{"compound": "S replacing Ti at the (131) twin boundary of C54-type TiSi2", "system": "1.37 solute atoms per nm², axes named a < b < c", "method": "DFT-r2SCAN", "minimum S-Ti distance [Å]": 2.37, "minimum S-Si distance [Å]": 2.39, "Q_Bader of solute S [e]": -1.17, "solute-induced expansion normal to the boundary (relative to the clean boundary) [Å]": 0.04}